Calculated properties

Formula & Symmetry & Functional & Result \\
\hline
Li2CeMoO4 & I-4m2 & r2SCAN+U & net magnetic moment μ 0.00 Bohr magnetons per atom \\
NiPt₂Au & P4/mmm & r²SCAN & ε_2 at 0.5 eV excluding the intraband (Drude) term 75; ε_2 at 0.75 eV excluding the intraband (Drude) term 65; ε_2 at 1 eV excluding the intraband (Drude) term 45; ε_2 at 1.25 eV excluding the intraband (Drude) term 34; ε_2 at 1.5 eV excluding the intraband (Drude) term 29; ε_2 at 2 eV excluding the intraband (Drude) term 21 \\